Cd3S2Te (Imm2, orthorhombic), (010) surface, 19.3 Å slab / DFT (LDA) (remark: doubtful: it includes the strain energy of another functional's geometry) / specific surface energy 0.49 J m-2
ZrSc2N3, (001) surface slab, slab thickness ca. 10 Å, Miller indices {110} in the underlying cubic lattice, Y substitution at the outermost Sc positions / HISS / work function φ 3.11 eV
RuCoAg2 (P-3m1), Mg substituting for Ag (next to 9 Ag and 3 Ru), 25% Mg / rSCAN / near-Fermi-level density of states (DOS, window half-width ≈ 0.4 eV) 0.691 states/eV per atom / spin polarization near EF -38.88 % / total magnetization of the cell 6.229 μB / largest on-site spin moment 1.980 μB
Zn3AlMn4 (I4/mmm, tetragonal) / DFT (r2SCAN) / V/N 13.8 Å³/atom
ZrHg3Se2Cl6 (P21/c, monoclinic), Hg-site Ga (site 1 of 2), 8.33% Ga substitution / DFT (LDA) (remark: doubtful: the moment doesn't fit the electron count, so bands are partly filled on this k-mesh) / total magnetization of the cell 0.748 μB / largest on-site spin moment 0.151 μB
Pt3S2Se2Te2 (P3m1), N substituting for S (site 2 of 2), 1 in 8 / r2SCAN+SOC (remark: doubtful: it includes the strain energy of another functional's geometry) / substitutional energy 3.49 eV
La5CoAu2 (Pbam), (010) surface, 18.6 Å film / MVS / work function φ 2.62 eV
Zn10Co2Y (C2/m, monoclinic), neutral Zn-on-Co antisite defect, 26-atom cell, chemical potentials of the pure elements / PET-OMat-S (machine-learned potential) / formation energy -0.05 eV
Cu2Hf (P6/mmm, hexagonal), (10-11) surface, 11.2 Å slab / DFT (PBEsol) / work function φ 4.28 eV
Au3CuIn (Pmmn) / vdW-DF-cx / near-Fermi-level density of states (DOS, window half-width ≈ 0.2 eV) 0.361 states/eV per atom
InGaAl2Sb4 (I-4), Si substituting for In, 1 in 5 / hybrid DFT (HSE06) / calculated largest Eg near the Fermi energy 1.125 eV / calculated electronic gap between occupied and empty levels 0.000 eV
Al2NiPt (Fm-3m, cubic) / DFT (r2SCAN) / near-Fermi-level density of states (DOS, window half-width ≈ 0.2 eV) 0.376 states/eV per atom / mean magnitude of the group velocity on the Fermi surface 8.217 10⁵ m/s
Zn2CdPbSe4 (I-4, tetragonal), (100) surface, 9.2 Å slab / DFT (r2SCAN) / E_vac − E_CBM 3.38 eV
Zn2PtCa (R3m, rhombohedral) / DFT (PBEsol) / formation energy per atom -0.52 eV per atom
SrLaTi2O6 (I-42m), neutral La-on-Ti antisite, 40-atom cell, from the pure elements / MACE-MPA-0 (machine-learned potential) (remark: doubtful: the cell, or its vacuum, may be too small for this result) / formation energy 1.75 eV
HgCu2SiSe2Te2 (Aem2, orthorhombic) / DFT (r2SCAN) / V/N 25.5 Å³/atom
Al3Pt2, (11-20) surface slab, approximately 8 Å thick / DFT (r2SCAN) (remark: doubtful: the k-mesh, or the interpolation on it, may be too coarse) / work function φ 4.86 eV
GdCsS2 (P63/mmc, hexagonal), neutral Gd vacancy, 32 atoms per supercell / DFT (PBEsol) (remark: doubtful) / largest on-site spin moment 6.924 μB
Pb3S2Br2, (001) film, about 8 Å thick (on the ordered crystal's own axes), with I for the outermost Br / WC / E_vac − E_CBM 3.52 eV
Au2NiSc3 (P4/mmm, tetragonal), Au-site Pt, site fraction 1/8 / BEEF-vdW (remark: doubtful: it includes the strain energy of another functional's geometry) / substitutional energy -0.94 eV
Cs4BeP2 (R-3m), (10-10) surface, 8.6 Å film / hybrid DFT (HSE06) / average nearest-neighbor distance ⟨dNN⟩ 2.831 Å / z_max − z_min of the slab's atomic positions 11.13 Å / shortest interatomic distance 1.975 Å
Al3B2As5 (I-4m2), neutral Al vacancy (site 1 of 2), 50-atom cell, from the pure elements / DFT (LDA) (remark: doubtful: it includes the strain energy of another functional's geometry) / formation energy 2.61 eV
ordered HfSe0.5Te1.5 (P-3m1, trigonal) / optPBE-vdW / formation energy per atom -0.96 eV per atom
TiAl3, (111) film, about 9 Å thick / hybrid DFT (HSE06) / work function φ 4.38 eV
In3GaAl2N6 (C2), Mg substituting for Al, 1 in 8 / DFT (PBEsol) / calculated largest Eg near the Fermi energy 1.008 eV / calculated electronic gap between occupied and empty levels 0.000 eV
MgSnS2 (Pmmm), neutral S vacancy (next to 6 Mg), 24-atom cell / DFT (r2SCAN) / near-Fermi-level density of states (DOS, window half-width ≈ 0.4 eV) 0.069 states/eV per atom
Sn6Cu5Au (P-3m1, trigonal) / PBEsol+D3(BJ) / formation energy per atom -0.13 eV per atom
SnAg5, (010) surface slab, slab thickness ca. 9 Å, Miller indices {110} in the underlying cubic lattice, In substitution at the outermost Ag positions / hybrid DFT (HSE06) / work function φ 3.84 eV
AlBi2ScO6 (P21/c, monoclinic), (010) surface, 11.2 Å slab / hybrid DFT (HSE06) / E_vac − E_CBM 2.80 eV
β-trigermanium tetranitride, Ge-site Ni, 16.7% Ni substitution / DFT (PBEsol) (remark: doubtful: the moment doesn't fit the electron count, so bands are partly filled on this k-mesh) / calculated largest Eg near the Fermi energy 0.291 eV / calculated electronic gap between occupied and empty levels 0.000 eV
Al4Co3 (R-3m, rhombohedral) / r2SCAN+rVV10 / calculated bandgap 0.00 eV
LaSi2TaO8 (I-4, tetragonal), neutral Ta-on-Si antisite defect (site 2 of 2), 24-atom cell, chemical potentials of the pure elements / DFT (PBEsol) / formation energy 1.62 eV